CsScCdBr6 in P312 by r²SCAN (remark: doubtful) -> direction-averaged hole mass m_h (harmonic mean) 3.794 m_e
Be₂Zn₄Se₂TeS₃ in #8 by PET-OMat-S (machine-learned potential) -> formation energy -0.71 eV per atom
Ti₃Mo₂Co in #123 by PET-OMat-S (machine-learned potential) -> K_0 167 GPa
L10 NiPd by r²SCAN -> density ρ 10.62 g/cm^3, nearest-neighbor distance averaged over all atoms 2.607 Å, a-axis lattice constant 2.692 Å, c-axis length 3.561 Å, mean bond length between the Pd site and its 12 nearest neighbours 2.635 Å
Ga₄BAs₅ in #119, -1% [100] uniaxial strain by GFN1-xTB (tight binding) -> lowest optical phonon frequency at Γ (imaginary shown as negative) 42.36 1/cm
YSbV₂O₈ in #119 by GGA-PBEsol (remark: without LO-TO splitting) -> highest-frequency Γ mode without LO–TO splitting 881 1/cm
hcp Ru, +3% [112̄0] uniaxial strain by PBEsol+DMFT -> largest screened d-shell local moment in the paramagnetic phase 0.068 Bohr magnetons, largest instantaneous d-shell magnetic moment 1.589 Bohr magnetons, quasiparticle mass renormalisation 1.189
SrPdCuGe2 in I-4m2, at 8 GPa by HSE -> volume per atom 17.9 Å³/atom
L12 TiPt₃ in #221, uniaxial [111] strain of +2%, laterally clamped by LAK -> density of states within about 0.2 eV of the Fermi energy 0.352 states/eV per atom, mean Fermi velocity ⟨v_F⟩ 2.688 10⁵ m/s, strain-induced change in total energy 7.176 meV atom⁻¹, uniaxial normal stress (compression negative) 7.127 GPa
LaAg₂Al₂ in #139, +1.5% biaxial strain parallel to (110), zero out-of-plane strain by r²SCAN (remark: without LO-TO splitting) -> highest-frequency Γ mode without LO–TO splitting 312 1/cm
GdYMn₂Fe₂Si₄ in #21 by SevenNet-l3i5 (machine-learned potential) -> formation energy -0.67 eV per atom
ZnHgS2 in P3m1 by Stillinger-Weber (force field) -> G_VRH 27.91 GPa, VRH-averaged elastic modulus E 75.51 GPa, C11 129.4 GPa, C12 66.75 GPa, C13 62.38 GPa, C33 127.5 GPa
La₄Co₃IrGe₄ in #121 by HSE (remark: doubtful) -> enthalpy of mixing ΔH_mix from the P4/nmm end members LaCoGe and LaIrGe 33.47 meV atom⁻¹
Cu₂Al in #139, in the unit cell of Au₂Al by HSE (remark: without LO-TO splitting) -> highest-frequency Γ mode without LO–TO splitting 144 1/cm
rock-salt BaO, +0.5% (001) biaxial strain by r²SCAN -> density ρ 5.944 g/cm^3, nearest-neighbor distance averaged over all atoms 2.761 Å, minimum first-shell distance around O 2.761 Å, longest O bond length in the first coordination shell 2.785 Å, strain perpendicular to the (001) plane -0.358 % [observed: unstrained BaO (rock salt, Fm-3m): density 5.992 g/cm³ (298 K, X-ray density)]
Pb₆S₃SeTe₂ in #12 by r²SCAN -> calculated VBM–CBM gap 0.79 eV
Sr₂IrH₅ in #107, +3.6% [001] uniaxial strain by GGA-PBEsol -> volume per atom 13.8 Å³/atom
Na₃HF₂ in #71 by HLE16 (remark: doubtful) -> direction-averaged hole mass m_h (harmonic mean) 4.195 m_e
BaSrMgTe3 in Cmcm by r²SCAN+D3(BJ)-ATM -> direction-averaged hole mass m_h (harmonic mean) 0.537 m_e
PdAuAgIn in Pmmm by HSE -> density of states within about 0.2 eV of the Fermi energy 0.310 states/eV per atom, mean Fermi velocity ⟨v_F⟩ 9.753 10⁵ m/s
Cu₃Sn in #194, +3% biaxial strain parallel to (112̄0), zero out-of-plane strain by r²SCAN -> lowest optical phonon frequency at Γ (imaginary shown as negative) 81.47 1/cm
Cd₄S₃O in #8 by DFT-LDA -> formation energy -0.75 eV per atom
Ti3InAl2 in P4/mmm by vdW-DF3-opt1 (remark: doubtful: it includes the strain energy of another functional's geometry) -> formation energy -0.34 eV per atom
K₂HfTeO₆ in #225 by r²SCAN-L (remark: doubtful) -> direction-averaged hole mass m_h (harmonic mean) 1.486 m_e
CoRh₂In in #225 by GGA-PBEsol -> volume per atom 14.4 Å³/atom
BTe in #164 by r²SCAN+rVV10 -> calculated E_g (direct) 2.778 eV
HgZn₃S₄ in #8 by GGA-PBEsol (remark: without LO-TO splitting) -> highest-frequency Γ mode without LO–TO splitting 331 1/cm
In5As4Sb in R3m by DFT-LDA (remark: without LO-TO splitting) -> highest-frequency Γ mode without LO–TO splitting 224 1/cm
KZrO₃ in #12 by HSE -> calculated VBM–CBM gap 4.88 eV
Nb₄RuMo₃ in #123 by AM05 -> volume per atom 16.0 Å³/atom
WV₃N₄ in #35 by GGA-PBEsol -> bulk resistivity at room temperature 9.4 μΩ cm
Ga₄BNP₄ in #8 by HSE -> average nearest-neighbor distance for gallium atoms 2.178 Å